Computed values

When GaN (P63mc) with As on 2.78% of the N sites (1.2×10²¹ cm⁻³) (periodic array of neutral dopants, at the undoped r2SCAN lattice, site symmetry 3m) is calculated with DFT (r2SCAN) (remark: not checked against measurements), the mean radius R_1 of the first coordination shell of As is 2.238 Å, the minimum nearest-neighbour distance of As is 2.232 Å, the longest As nearest-neighbor bond length is 2.254 Å, the magnitude of the As off-centring from the lattice site is 0.05 Å and the average bond length of the replaced host atom before doping is 1.948 Å.